Calculated properties

Al4NPBi2 in Pm by DFT-LDA => density of states within about 0.2 eV of the Fermi level 0.226 states/eV per atom
Nb2VRh in P4/mmm by DFT (r2SCAN) => density of states within about 0.2 eV of the Fermi level 0.841 states/eV per atom, mean Fermi velocity 3.075 10⁵ m/s
MgAuAgIn in F-43m by MS-B86bl => density of states within about 0.2 eV of the Fermi level 0.225 states/eV per atom, mean Fermi velocity 13.40 10⁵ m/s
V2CuRuNi2Ga2 in C222 by DFT (PBEsol) => density of states within about 0.2 eV of the Fermi level 0.850 states/eV per atom
HfTaAl4 in F-43m by SCAN => density of states within about 0.2 eV of the Fermi level 0.430 states/eV per atom
Sc2SiTe in R-3m, -1% biaxial strain in the (10-10) plane by AM05 => density of states within about 0.2 eV of the Fermi level 0.218 states/eV per atom, mean Fermi velocity 5.745 10⁵ m/s, energy relative to the unstrained cell 1.722 meV/atom, mean in-plane stress, positive in tension -1.263 GPa
MgGe2 in R-3m by MS1 => density of states within about 0.2 eV of the Fermi level 0.252 states/eV per atom, mean Fermi velocity 8.023 10⁵ m/s
Pt6ZnSb in Fm-3m by DFT (PBEsol) => density of states within about 0.2 eV of the Fermi level 0.613 states/eV per atom, shear modulus (Hill average) 66.60 GPa, Young's modulus (Hill average) 182.5 GPa, elastic constant C11 300.7 GPa, elastic constant C12 200.5 GPa, elastic constant C44 80.59 GPa
ordered Hf0.5Ti0.5Ru in P4/mmm by DFT-LDA => density of states within about 0.2 eV of the Fermi level 0.257 states/eV per atom
La4Hf in R-3m, pressure: 2 GPa by BLYP => density of states within about 0.2 eV of the Fermi level 1.500 states/eV per atom
LaNiO2 in P4/mmm, (001) plane strained biaxially by -2.4% by DFT-LDA => density of states within about 0.2 eV of the Fermi level 0.312 states/eV per atom, mean Fermi velocity 5.110 10⁵ m/s, largest spin moment on one atom 0.000 μB, energy relative to the unstrained cell 20.75 meV/atom, mean in-plane stress, positive in tension -11.49 GPa
Ti4Cu in I4/mmm by DFT (PBEsol) => density of states within about 0.2 eV of the Fermi level 1.107 states/eV per atom, shear modulus (Hill average) 48.89 GPa, Young's modulus (Hill average) 129.5 GPa, elastic constant C11 190.3 GPa, elastic constant C12 65.51 GPa, elastic constant C13 108.1 GPa